Computed values

Task: estimate the PBE result for ordered W0.5Mo0.5O3 (space group P4/n, no. 85) (-2.25% uniaxial strain along [100], other dimensions held).
Answer: E_strain 3.441 meV atom⁻¹ and uniaxial tensile stress (negative in compression) -3.106 GPa

Q: What does revTPSS give for B2 IrAl (space group Pm-3m, no. 221) (at 3 GPa)?
A: The volume is 13.2 Å³/atom.

Task: estimate the rev-vdW-DF2 result for Pt3SSe5 (space group P3m1, no. 156).
Answer: volume 20.9 Å³/atom

Q: What does PBEsol give for Sr2RuNbO6 (space group I4/m) (+1.5% biaxial strain in the (001) plane, other dimensions held)?
A: The magnetization M is 0.10 Bohr magnetons per atom.